Calculated properties

Nb<sub>2</sub>Co<sub>7</sub> (C2/m, No. 12) by BEEF-vdW (remark: doubtful: it includes the strain energy of another functional's geometry) -> formation energy from the elements -0.1 eV per atom
MgIn<sub>2</sub>SnO<sub>6</sub> (R3, No. 146) by HSE06 -> formation energy from the elements -1.9 eV per atom
Hf<sub>2</sub>Zr<sub>7</sub> (P-62m, No. 189) by PET-OMat-S (machine-learned potential) -> formation energy from the elements 0.0 eV per atom
silver hydrogen phosphate (P3<sub>1</sub>12, No. 151) by WC (remark: doubtful: it includes the strain energy of another functional's geometry) -> formation energy from the elements -1.2 eV per atom